{"compound": "Ga7PAs2Sb4", "space_group": "Imm2", "system": "neutral Sb-on-As antisite (Sb_As) (site 1 of 2), 28-atom cell, from the pure elements", "method": "SevenNet-0 (machine-learned potential)", "E_form [eV]": 0.43}